{"formula": "2H-NbS₂", "case": "at p = 6 GPa", "xc": "PBE+D3(BJ)", "ΔV/V_0 [%]": -8.322}